Computed values

Hf5TiC6 (P4/mmm), yttrium-for-hafnium substitution (site 3 of 3), 1 of 20 replaced by r2SCAN+SOC (remark: doubtful: it includes the strain energy of another functional's geometry) → substitution energy 2.37 eV
Zr2TiS2Se4 (P3m1), niobium-for-zirconium substitution (next to 6 Se), 1 of 8 replaced by mBEEF (remark: doubtful: it includes the strain energy of another functional's geometry) → substitution energy 2.20 eV
Cd3Hg2Se5 (Cm), tellurium-for-selenium substitution (site 3 of 5), 1 of 15 replaced by DFT (LDA) (remark: doubtful: it includes the strain energy of another functional's geometry) → substitution energy 0.36 eV
GeHfO3 (R3m), vanadium-for-hafnium substitution, 1 of 9 replaced by DFT-r2SCAN (remark: doubtful: it includes the strain energy of another functional's geometry) → substitution energy 4.14 eV